DFT results

We ran SevenNet-l3i5+D3(BJ) (machine-learned potential) on rhombohedral InGaS<sub>3</sub> (R3c) (ε<sub>biax</sub> = -3% in the (0001) plane) and found that its frequency of the lowest Γ-point optical mode (negative values denote imaginary frequencies) is 44.47 cm-1.
When trigonal Al<sub>2</sub>InGaO<sub>6</sub> (P-3m1) (ε<sub>biax</sub> = +0.8% in the (0001) plane) is calculated with HSE06@PBE, the calculated E<sub>g</sub> (direct) is 4.106 eV.
We ran DFT-PBEsol on monoclinic NiFe (C2/m) ((100) biaxial strain, ε<sub>∥</sub> = +1.5%, ε<sub>⊥</sub> = 0) and found that its density of states N(E) averaged over approximately E<sub>F</sub> ± 0.2 eV is 0.883 states/eV per atom, its mean magnitude of the group velocity on the Fermi surface is 3.013 10⁵ m/s, its spin polarisation in the vicinity of the Fermi level is -62.70 % and its largest local magnetic moment (spin contribution) is 2.700 μB. In the lab, unstrained Fe0.5Ni0.5 (alloy, Fm-3m) shows an ordered moment of 2.6 μB (for Fe, neutron diffraction and magnetometry).
We ran DFT-PBE on NbCo3 (Pm-3m) (on the lattice of NbZn3) and found that its net magnetic moment μ is 0.5 μ_B/atom. In the lab, unstrained NbCo3 (C15, Fd-3m) shows a saturation moment per atom of 0.128 μB.
When hexagonal Ca<sub>3</sub>S<sub>2</sub>Se (P-6m2) is calculated with GW (G₀W₀@PBE), the calculated band gap is 3.4 eV.
We ran PET-OMAD-S+D3(BJ) (machine-learned potential) on Cd2ZnBr6 (P-3m1) and found that its stiffness matrix element C44 is 8.78 GPa and its ν (Hill average) is 0.295.
We ran DFT-PBEsol on monoclinic Ge<sub>3</sub>Si<sub>3</sub>N<sub>8</sub> (Pm) and found that its calculated band gap is 3.1 eV.
When cubic Y<sub>3</sub>ScRh<sub>4</sub> (Im-3m) (fixed Y<sub>3</sub>ScCu<sub>4</sub> cell) is calculated with DFT-PBE, the calculated band gap is 0.0 eV.